Calculated properties

Bi2SbSe5 (C2/m) by r2SCAN+rVV10 -> V/N 29 Å³ per atom